Formula, Space group, System, measured, Theory, Remark, Result
gas-phase dissociative ionization e⁻ + AcOnBu → CH3C(O)OCH2 + nPr⁺ (rearranged) + 2 e⁻, -, parent molecule: butyl acetate, -, B2GP-PLYP-D3(BJ)//ωB97X-D3(BJ), this method's mean absolute error is over its lab check's limit; a structure keeps a stray imaginary mode, thermochemical threshold energy at 0 K 10.85 eV
"Si₂Ge≡Si• centre near the HfO2/SiO2/Si0.5Ge0.5(001) interface, Si0.5Ge0.5 pseudomorphically strained to Si", -, "0.5 Å into the Si0.5Ge0.5 from interface 1, the upper (001) face of Si0.5Ge0.5 against SiO2, total charge 0, reaction: Si• + H2 → Si-H + H", -, HISS, "one path at one site in one model; the bonds that change differ from those named; the released atom ends up bonded, not free; the same calculation in HSE06 missed its lab check", energy of the initial state relative to the neutral dangling bond alone and H2 in the gas -0.25 eV; energy of the transition state relative to the neutral dangling bond alone and H2 in the gas 1.29 eV; energy of the final state relative to the neutral dangling bond alone and H2 in the gas -0.02 eV; reaction energy from separated reactants to separated products 1.01 eV
In substituting for one Ru atom 0.8 Å beneath the stepped Ru(10-15) surface, -, -, -, rev-vdW-DF2, this method missed its lab check on pure metals, "substitution energy (In taken from gaseous InH3 minus 3/2 H2, Ru returned to solid Ru) -3.24 eV; segregation energy (from the like site 3.9 Å deep, negative if this site is favored) -2.09 eV"
isolated system of one neutral yttrium atom and one neutral mercury atom, -, "head-on approach along the lowest potential curve found, at the stated c.m. energy", -, scalar-relativistic Hartree-Fock, not checked against measurements, distance of closest approach (at 1000 eV) 0.729 Å; distance of closest approach (at 3000 eV) 0.530 Å
hexafluorobutadiene adsorbed on α-cristobalite SiO2(101) with 2.4 OSiMe3 and 2.4 OH per nm², -, "coverage 0.61 per nm², reacted: C5H3F6 (with CH3 from the surface, on Si)", -, ωB97M-V//r2SCAN+rVV10, not checked against measurements; one of several forms of this termination; other products may be lower, reactive adsorption energy from the gas (negative if exothermic) -1.62 eV
contact between the (111) face of face-centered cubic rhodium and the (0001) face of TaSi2 in the C40 structure, -, "stack given from the bottom up, 3/1 in-plane cell matching, maximum strain 1.3%, parallel close-packed rows", -, PBEsol + Landauer transport, the same calculation in r2SCAN missed its lab check on sharp joins of pure metals; an idealized interface, specific resistance 2.31 fΩ m²; mean electron reflection probability (incident from the lower Rh) 88.3 %; mean electron reflection probability (incident from the upper TaSi2) 28.4 %; Landauer conductance per area 0.2530 ×10¹⁵ S/m²
gaseous Mo(C6H6)(CO), -, name: (benzene)(carbonyl)molybdenum, -, binary-encounter-Bethe (BEB) theory on Hartree-Fock orbitals with an ωB97M-V threshold, not checked against measurements; Hartree-Fock's electronic state may differ from DFT's, total electron-impact ionization cross section at 8 eV 0.719 Å²; total electron-impact ionization cross section at 10 eV 2.19 Å²; total electron-impact ionization cross section at 12 eV 3.72 Å²; total electron-impact ionization cross section at 15 eV 6.10 Å²; total electron-impact ionization cross section at 20 eV 10.3 Å²; total electron-impact ionization cross section at 30 eV 16.5 Å²
"Hf0.5Zr0.5O2 in the tetragonal P42/nmc structure with Pb replacing 6.25% of the cations, charge-balanced by vacancies on 3.12% of the O sites", -, "zero stress, one Hf15Zr15Pb2O62 special quasirandom structure (SQS)", -, r2SCAN+rVV10, "not checked against measurements; the tetragonal cell is distorted, and is tetragonal only on average", mean optical permittivity 4.98
polar Pca2₁ phase of HfO2 with 3.12 cat.% Mg and compensating vacancies on 1.56% of O sites, -, "(111)-oriented film at +1% epitaxial strain, biaxial, one Hf31MgO63 special quasirandom structure, uniform switching through the t-phase", -, PBEsol, not checked against measurements; the tetragonal structure is distorted, "switching barrier 58.6 meV per formula unit; energy of the reversed state relative to the start, with the dopants left in place 7.3 meV per formula unit; spontaneous polarization (half the charge switched along c) 48.3 μC/cm²"
non-crystalline In–Ga–Zn oxide with [In]:[Ga]:[Zn] = 1:2:1, -, "O atom (bonded to 1 In and 2 Zn; 2.78 Å from the defect) at an O vacancy holding one H (charge +1; as H on metal; the missing O was bonded to 1 Ga and 3 Zn; nearest metals Zn at 1.7 Å, Zn at 1.9 Å, Zn at 2.1 Å, Ga at 2.7 Å and In at 3.5 Å)", -, HSE06 on r2SCAN geometries, such values missed their lab check; a learned potential made the glass, quadrupole coupling C_Q of ¹⁷O 4.92 MHz
SiO2/Si0.5Ge0.5(001) strained to Si, -, "Si dangling bond (backed by two Si and one Ge, a model of the Pb1 centre) near the interface, 1.0 Å into the Si0.5Ge0.5 from interface 1, total charge +1, reaction: Si-H + H on an anion → bare Si + H2", -, r2SCAN, one path at one site in one model; the reactants have a lower arrangement; a lower spin state wasn't relaxed; the same calculation in HSE06 missed its lab check, forward barrier 0.22 eV
bare Cu(111), -, "ordered monolayer of the thiol C4H10S (R-SH → RS* + ½ H2, R = butyl), 3.64 molecules per nm², 1 per cell", -, r2SCAN+rVV10 on rev-vdW-DF2 geometries, not checked against measurements; without the metal adatoms that real thiolates bind, "reaction energy per molecule (from the uncoated surface and the gas, negative if favourable) -1.63 eV"
"HfO2 (polar orthorhombic, No. 29) doped with La and Nb on 3.12% and 3.12% of the cation sites respectively", -, "zero stress, one Hf30LaNbO64 special quasirandom structure (SQS)", -, LDA, -, mean static permittivity (at fixed strain) 22.2; static permittivity along the long axis a (at fixed strain) 19.9; static permittivity along b (at fixed strain) 24.6; static permittivity along the polar axis c (at fixed strain) 22.0
gallium arsenide, -, "Nb_{Ga} center, neutral defect with 2 unpaired electrons, concentration 1 × 10²⁰ cm⁻³", -, HSE06 (partly with r2SCAN force constants) + T-matrix and Boltzmann transport, "the same calculation in r2SCAN missed its lab check; leaves out scattering by the defect's spin or reorientation; from a small supercell, whose images affect the defect strongly", reduction of the lattice thermal conductivity at 300 K 29 %; added thermal resistivity at 300 K 9.1 m K/kW
amorphous In-Ga-Zn oxide (In:Ga:Zn = 2:1:2), -, "O atom (bonded to 2 In and 2 Zn; 2.89 Å from the defect) at an O vacancy holding two H (charge 0; as two H on metals; the missing O was bonded to 3 In and 1 Ga; nearest metals Ga at 1.9 Å, In at 2.3 Å, In at 2.6 Å, In at 2.6 Å and Ga at 3.3 Å)", -, HSE06 on r2SCAN geometries, such values missed their lab check; a learned potential made the glass, quadrupole coupling C_Q of ¹⁷O 1.34 MHz
the reactant complex of the gas-phase abstraction MoHCp(CO)3 + OH → MoCp(CO)3 + H2O, -, doublet, -, ωB97X-D3(BJ), -, entropy at 298 K and 1 bar relative to the separated reactants -119.5 J/(mol K); Mo-O distance (additional bond between the two reactants) 2.24 Å; Mo-O Mayer bond order (additional bond between the two reactants) 0.66; total Hirshfeld charge on the first reactant's atoms 0.32 e; net spin population on the first reactant's atoms 0.82
beta-silicon nitride, "P6_3/m, No. 176", "V_{N} center, 3-fold Si-coordinated N site, mean distance 1.73 Å, total magnetic moment 1 μB for q = +2 and 0 μB for q = +1", -, HISS, one charge is never the lowest (negative U); such values missed their lab check, emission width at 0 K (electron capture at charge +2) 0.64 eV
CrB-type yttrium monosilicide, -, "monocrystalline, zero surface specularity, mean over crystallographic orientations", -, r2SCAN + a Boltzmann size-effect model, not checked against measurements; its bulk resistivity comes from a calculation that missed its lab check, square-wire resistivity at 295 K (5 nm wide) 118 μΩ cm; square-wire resistivity at 295 K (10 nm wide) 78.5 μΩ cm; square-wire resistivity at 295 K (20 nm wide) 59.0 μΩ cm; square-wire resistivity at 295 K (50 nm wide) 47.9 μΩ cm
non-crystalline In-Ga oxide of metal composition In:Ga = 1:2, -, metal with a share of the trapped electrons at interstitial H (charge -1; with two electrons trapped on metals), -, HSE06 ΔSCF on r2SCAN geometries, "not checked against measurements; a learned potential made the glass; without the cell's charged background, about 0.2 eV higher per unit of positive charge; some sites may ionize in a larger cell; most sites include a lasting rearrangement of the glass; most sites are probably less stable than at charge +1", "core-level In 3d binding-energy shift (relative to its element's mean in the defect-free film, mean over 12 sites where that is In) -0.46 eV; core-level In 3d binding-energy shift (relative to its element's mean in the defect-free film, lowest of 12 sites where that is In) -1.07 eV; core-level In 3d binding-energy shift (relative to its element's mean in the defect-free film, highest of 12 sites where that is In) 0.29 eV; core-level In 3d binding-energy shift (relative to its element's mean in the defect-free film, mean over the 3 sites where it's bonded to 3 O) -0.20 eV; core-level In 3d binding-energy shift (relative to its element's mean in the defect-free film, mean over the 5 sites where it's bonded to 4 O) -0.54 eV; core-level In 3d binding-energy shift (relative to its element's mean in the defect-free film, mean over the 3 sites where it's bonded to 5 O) -0.59 eV"
clean Ge(001)-2×1, -, "reaction Te (adatom) + Ge (top layer) → Te (top layer) + Ge (adatom) (incorporation of an adatom), 2.56 nm² cell", -, r2SCAN+rVV10, -, mean length of the Te atom's bonds to the host (as an adatom) 2.60 Å; mean length of the Te atom's bonds to the host (in the top layer) 2.74 Å
the reaction SiH2Br* → SiH2* + Br* on Si-terminated ZrSi2(021) (axes c < a < b), -, -, -, r2SCAN+rVV10//rev-vdW-DF2, the same calculation in rev-vdW-DF2 missed its lab check, activation barrier from the adsorbed reactant 0.46 eV
ZrCl4 adsorbed at the bare (0001) face of α-Al2O3, -, "intact molecule, surface coverage 0.73 nm^-2", -, r2SCAN+rVV10, -, deformation energy of the surface 2.77 eV; deformation energy of the adsorbate 3.94 eV; interaction energy of the deformed adsorbate and surface -11.09 eV; nonlocal dispersion term of the adsorption energy -0.61 eV; zero-point energy change on adsorption 0.05 eV; highest harmonic wavenumber of the adsorbate 376 cm-1
single Mg atom on suspended single-layer 1H-WSe2 with one V_Se in the top face, -, -, -, rev-vdW-DF2 on r2SCAN+rVV10 geometries, the same calculation in r2SCAN+rVV10 missed its lab check, "binding energy (at its deepest site, against the free atom, positive if bound) 0.95 eV; energy relative to an adatom on the pristine sheet (at its deepest site) -0.70 eV"
gas-phase reaction Te(NEt2)2 → Te(NHEt)(NEt2) + C2H4, -, -, -, transition-state theory on ωB97M-V//PBE0-D3(BJ), not checked against measurements, log10 of the high-pressure rate constant in s⁻¹ (200 °C) -16.6; log10 of the high-pressure rate constant in s⁻¹ (300 °C) -11.3; log10 of the high-pressure rate constant in s⁻¹ (400 °C) -7.7
calcium, "Im-3m, No. 229", -, "a = 4.477 Å (bcc, high-temperature form, stable above 428 C)", PBEsol, the lattice has imaginary phonons at 295 K in one or more functionals, lattice constant a 4.3241 Å
EI fragmentation InCl(AsH3) + e⁻ → [AsH3]⁺ + InCl + 2e⁻ (gas phase), -, -, -, CCSD(T)//ωB97X-D3(BJ), not checked against measurements, thermochemical threshold energy at 0 K 9.82 eV
the gas-phase dissociative ionization e⁻ + WOCl4(NHMe2) → WCl4(NHMe2)⁺ + O + 2 e⁻, -, -, -, r2SCAN-D4//ωB97X-D3(BJ), not checked against measurements, thermochemical threshold energy at 0 K 13.29 eV
gas-phase reaction TaCl2(OiPr)3 → TaCl2(OiPr)2 + OiPr, -, -, -, a collision-limit estimate on ωB97M(2)//PBE0-D3(BJ), not checked against measurements, log10 of an upper bound on the high-pressure rate constant in s⁻¹ (200 °C) -28.0; log10 of an upper bound on the high-pressure rate constant in s⁻¹ (300 °C) -19.5; log10 of an upper bound on the high-pressure rate constant in s⁻¹ (400 °C) -13.5
GeF⁺ formation from gaseous GeHF⁺ by neutral loss of H, -, -, -, ωB97M-V//ωB97X-D3(BJ), not checked against measurements, dissociation energy at 0 K 0.49 eV
gaseous Y(SMe)3, -, name: tris(methanethiolato)yttrium, -, ωB97M-V without VV10//ωB97X-D3(BJ), -, dipole moment 0.03 D
InGaZnO4 quenched into the amorphous state at 270 K ps⁻¹, -, "O atom (bonded to 1 Ga and 2 Zn at 1.79 to 1.96 Å), defect-free, melt-quenched sample 7", -, r2SCAN, such values missed their lab check; a learned potential made the glass, quadrupole coupling C_Q of ¹⁷O 5.53 MHz; field-gradient asymmetry η 0.27
amorphous In-Ga-Zn oxide (In:Ga:Zn = 10:1:1), -, "Ga atom (neighbours O at 1.80, 1.83 and 1.87 Å; nearest metal Zn at 3.13 Å; 1.9 Å from the defect) with the most spin in its sphere at an O vacancy (charge +1; the missing O was bonded to 3 In and 1 Ga; nearest metals Ga at 1.9 Å, In at 2.3 Å, In at 2.5 Å, In at 2.8 Å and In at 3.5 Å)", -, r2SCAN, a learned potential made the glass; this form is never the stable one in HSE06, net s spin on the atom (in its PAW sphere) 0.068 electrons; net p spin on the atom (in its PAW sphere) 0.091 electrons; net d spin on the atom (in its PAW sphere) 0.007 electrons